DFT results

r2SCAN predicts that wurtzite Al₀.₇₅Sc₀.₂₅N co-doped with Ca (8.33% of cation sites) and Ti (8.33% of cation sites) (cell and ions relaxed to zero stress, single Al₂₈Sc₁₂Ti₄Ca₄N₄₈ SQS cell) has a v_L along c at constant D of 8.56 km/s.